DFT results

HSE06 ΔSCF predicts that a Hf atom (bonded to 8 O at 2.05 to 2.60 Å; 3.3 Å from the defect's centre; 1.4 Å into the monoclinic HfO2 from the interface) at an O vacancy with added N (charge +2; spin moment 1 μB; 0.3 Å into the amorphous SiO2 from the interface) in a stack of (001)-oriented monoclinic HfO2 on amorphous SiO2 (remark: atoms' shifts narrowly missed their lab check; one small model of the interface; the mean of any spin-split line; includes a wider rearrangement of the stack; atoms move off their sites; the frozen core made Hf's shifts 21% too large in test molecules) has a Hf 4f core-level shift relative to the mean binding energy inside the defect-free monoclinic HfO2 of 1.09 eV.